Computed values

## NiZnAl4(001) surface [P4/nbm], non-spin-polarized
DFT-r2SCAN results
work function: 4.32 eV